First-principles data

Formula; Case; Method; Remark; Result
bare C54-TiSi2(001) vs. a-SiO2 (4.1 OH/nm²); "initial uptake of MoCl5 after the inhibitor aniline (100 Pa; a layer with a one-molecule gap in each cell wherever it stays), p_precursor = 10 Pa"; transition-state theory on optB88-vdW//r2SCAN+rVV10 (no better than guessing on published processes); "r2SCAN+rVV10 missed its lab check on sticking probabilities; first steps on ideal surfaces, not a film's selectivity; one patch of a glass that a learned potential made; the slab has a lower form; this approach missed its lab check on selectivity; uptake on SiO2 may be too low; uptake on TiSi2(001) is rough"; log10 of the uptake rate on TiSi2(001) over that on SiO2 (250 °C) 0.0
N on an inner site of S in free-standing monolayer TiS3; -; hybrid DFT (HSE06); such sites, shapes and spins missed their lab check; "net spin moment (charge -1) 0.0 μB; distance from the N atom to its nearest neighbour, Ti (charge -1) 1.80 Å; Bader charge of the N atom (charge -1) -1.47 e"